Calculated properties

Within ωB97X-D3(BJ), gaseous Ru(allyl)I(CO)2⁻ (doublet, anion of: (allyl)dicarbonyliodoruthenium) is found to have a I-Ru-allyl angle of 97 degrees.